Compound & Case & Functional & Remark & Result \\
\hline
a free-standing (110) film of 8 cation layers cut from monoclinic (P21/c) HfO2 & with 3 × (O replaced by 2 F) on each face per 38 Å² cell & r2SCAN+rVV10 & not checked against measurements & average nearest-neighbour bond length in cation plane 1 counted inwards from the surface (mean of upper and lower faces) 2.048 Å; average nearest-neighbour bond length in cation plane 2 counted inwards from the surface (mean of upper and lower faces) 2.127 Å; average nearest-neighbour bond length in cation plane 3 counted inwards from the surface (mean of upper and lower faces) 2.121 Å; average nearest-neighbour bond length in cation plane 4 counted inwards from the surface (mean of upper and lower faces) 2.125 Å \\
adsorbate-free Mo(110) & C atom (in C2H6Ga; bonded to 3 H and Ga, and to Mo of the surface) of the adsorbed product of the step GaMe3 → GaMe2* + Me*, 0.89 nm⁻² coverage & PBEsol ΔSCF on r2SCAN+rVV10 geometries & not checked against measurements; the product may have lower forms & ΔBE(C 1s) vs. C bonded to 3 H and Ga in GaMe3(g) (adsorbate-free surface work function added) -1.41 eV \\
amorphous SiO$_{2}$ with 4.1 OH/nm² & H2O adsorbed on a full inhibitor layer of pivalic acid (bound by tBuCOOH + OH* → C5H9O2* + H2O; 2.8 per nm²), 1.45 nm² surface unit cell, gas-phase pressure of 10 Pa & transition-state theory on rev-vdW-DF2//r2SCAN+rVV10 & r2SCAN+rVV10 missed its lab check on layers' densities and losses; one patch of a glass that a learned potential made; the slab has a lower form & log10 θ$_{eq}$ of the intact molecule at 250 °C, neglecting reactions -6.5 \\
4H-carborundum & zinc substitutional on carbon, 4H, C(h) site, neutral charge state, 2 unpaired electrons, directionally averaged & r2SCAN + T-matrix and Boltzmann transport & this method missed its lab check; leaves out scattering by the defect's spin or reorientation; may not be converged in the phonon mesh & defect concentration for a 10% reduction in lattice thermal conductivity at room temperature 9.9e+17 per cm³; defect concentration for a 50% reduction in lattice thermal conductivity at room temperature 2.4e+19 per cm³ \\
Ta-doped 2H-WSe$_{2}$ monolayer (free-standing) with Ta replacing W and a neighbouring adsorbed H atom & - & dielectric-dependent range-separated hybrid r2SCAN & - & charge state with the lowest formation energy at midgap E$_{F}$ 0.00 e; stable charge state, max. 0.00 e; most negative stable charge state -1 e \\
La-doped layered hexagonal Ga$_{0.75}$Sc$_{0.25}$N (4.17% of cation sites, layers held flat) & fully relaxed, single Ga$_{34}$Sc$_{12}$La$_{2}$N$_{48}$ SQS & HSE06 on r2SCAN+rVV10 geometries & not checked against measurements & ΔE relative to wurtzite 273.0 meV per formula unit \\
gaseous ZrCl3(OMe) & name: trichloro(methoxo)zirconium & binary-encounter-Bethe (BEB) theory on Hartree-Fock orbitals with an ωB97M-V threshold & not checked against measurements; Hartree-Fock's electronic state may differ from DFT's & electron-impact ionization rate constant (Maxwellian EEDF, T$_{e}$ = 2 eV) 2e-16 m³/s; electron-impact ionization rate constant (Maxwellian EEDF, T$_{e}$ = 3 eV) 2.2e-15 m³/s; electron-impact ionization rate constant (Maxwellian EEDF, T$_{e}$ = 5 eV) 1.8e-14 m³/s; electron-impact ionization rate constant (Maxwellian EEDF, T$_{e}$ = 10 eV) 1e-13 m³/s \\
elementary step CHNH* + * → CNH* + H* on Ru(10-11) & - & harmonic transition-state theory on rev-vdW-DF2 & this method missed its lab check on barriers & log10(k$_{f}$/s⁻¹) at 200 °C 7.0; log10(k$_{f}$/s⁻¹) at 300 °C 8.2; log10(k$_{f}$/s⁻¹) at 400 °C 9.0; 300 °C reverse rate constant per site at unit coverages, log10(k/s⁻¹) 5.9 \\
amorphous form of InGaZnO$_{4}$ & Ga atom (bonded to 5 O; 3.53 Å from the defect) at an O vacancy holding one H (charge +1; as H on metal; the missing O was bonded to 2 In, 1 Ga and 1 Zn; nearest metals Ga at 2.0 Å, In at 2.3 Å, Zn at 2.3 Å, In at 2.4 Å and Zn at 3.3 Å) & LAK on r2SCAN geometries & such values missed their lab check; a learned potential made the glass & ⁷¹Ga NMR quadrupolar coupling parameter C_Q -19.4 MHz \\
freestanding (101)-oriented ZrO$_{2}$ thin film 8 cation layers thick, cut from the ferroelectric orthorhombic Pca2_1 phase & polarization along c, fluorine substituted for oxygen 2:1 on both surfaces, 2 O replaced per surface per 37 Å² cell & r2SCAN+rVV10 & not checked against measurements; it may have no barrier to the lower form; only metastable & avg. cation Bader charge, cation layer no. 7 from positive polar face 2.71 e; avg. cation Bader charge, cation layer no. 8 from positive polar face 2.72 e \\
amorphous indium gallium zinc oxide with an atomic ratio of In:Ga:Zn = 2:2:1 & Ga atom (bonded to 4 O; 2.43 Å from the defect) at interstitial H (charge -1; as a hydroxyl; nearest metals Zn at 2.3 Å, Ga at 2.4 Å, Ga at 2.4 Å, In at 2.8 Å and In at 2.9 Å) & LAK on r2SCAN geometries & such values missed their lab check; a learned potential made the glass; it may ionize in a larger cell; metals trap two of the electrons, and in HSE06 such forms are almost never as stable as charge +1 & ⁷¹Ga NMR quadrupolar coupling parameter C_Q 16.7 MHz \\
amorphous TiSi$_{2}$O$_{6}$ network & one H2 molecule, single-cell bottleneck in a ring containing 3 titanium, 4 silicon and 7 oxygen atoms, center-to-nearest-atom distance 2.05 Å in the pristine glass, closest approach 2.15 Å between H and O & PBE0-D3(BJ) on r2SCAN+rVV10 geometries & not checked against measurements; a learned potential made the glass & permeation barrier (highest point on the lowest-barrier path through the glass, relative to the free gas) 0.32 eV; diffusion barrier (highest point on the lowest-barrier path through the glass, relative to the lowest-energy site) 0.49 eV \\